Calculated properties

We ran ωB97M-V//PBE0-D3(BJ) on gaseous ReI (remark: a ground state's spin is unsure) and found that its energy of the quintet relative to the septet is 2.2 kJ/mol.